According to r2SCAN meta-GGA, tetragonal BaAu6Si2 (space group #123) has a formation energy per atom of -0.3 eV per atom.

According to r2SCAN meta-GGA, tetragonal CaZn8 (space group #139) has a ρλ product along the least favorable axis of 13.9 ×10⁻¹⁶ Ω m².

At the r2SCAN meta-GGA level, CuTi4S8 (space group F-43m) shows an interband contribution to ε_2 at 0.5 eV of 4.7, an interband contribution to ε_2 at 0.75 eV of 5.5, an interband contribution to ε_2 at 1 eV of 8.2, an interband contribution to ε_2 at 1.25 eV of 10, an interband contribution to ε_2 at 1.5 eV of 12 and an interband contribution to ε_2 at 2 eV of 7.9.

According to r2SCAN meta-GGA, Y4Co3Zn (space group Pmm2) has a density of states at the Fermi level of 0.56 per eV per atom.

As measured, MnF2 (rutile, P42/mnm) has a band gap of 9.0 eV. According to HSE06 hybrid DFT, cotunnite-type MnF2 (space group #62) has a theoretical energy gap of 5.5 eV.

At the r2SCAN meta-GGA level, tetragonal Hf2GeAs (space group #123) shows a density of states at the Fermi level of 0.35 per eV per atom.

At the r²SCAN+rVV10 level, Pd3PtIn2Te6 (space group P-3m1) shows a N_4d(E_F) of Pd in states/(eV·Pd atom) of 0.26, a N_5d(E_F) of Pt in states/(eV·Pt atom) of 0.16, a N_5s(E_F) of In in states/(eV·In atom) of 0.11, a N_5p(E_F) of In in states/(eV·In atom) of 0.26, a N_5s(E_F) of Te in states/(eV·Te atom) of 0.040 and a N_5p(E_F) of Te in states/(eV·Te atom) of 0.29.

According to r²SCAN+rVV10, hexagonal Sr4Rh2CuZn (space group #187) (remark: metallic, and in good metals electrons carry most of the heat) has a Pugh's ratio B/G of 2.79, a longitudinal acoustic velocity of 3.06 km/s, a shear sound velocity of 1.51 km/s, a mean sound speed of 1.69 km/s, a T_Debye of 160 K and a κ_ph,min of 0.34 W/m-K.

According to HSE06 hybrid DFT, AcNpO4(OH)2 (space group P-1) has a theoretical minimum direct band gap of 3.26 eV, a theoretical band-gap energy (incl. SOC) of 2.85 eV and a theoretical direct gap E_g,dir with spin-orbit coupling included of 2.95 eV.

According to r²SCAN+rVV10, tetragonal AmCdBi2 (space group #139) has an average QTAIM atomic volume of Am of 24.1 Å³, an average QTAIM atomic volume of Cd of 23.0 Å³ and an average QTAIM atomic volume of Bi of 33.2 Å³.

According to r²SCAN+U, monoclinic MgNiF5 (space group #14) has a valence-band separation E_v1 − E_v2 within the VBM spin channel of 0.00 eV.

According to r2SCAN meta-GGA, SrNi4P3 (space group P4/mmm) has an interband contribution to ε_2 at 0.5 eV of 76, an interband contribution to ε_2 at 0.75 eV of 38, an interband contribution to ε_2 at 1 eV of 25, an interband contribution to ε_2 at 1.25 eV of 16, an interband contribution to ε_2 at 1.5 eV of 18 and an interband contribution to ε_2 at 2 eV of 9.9.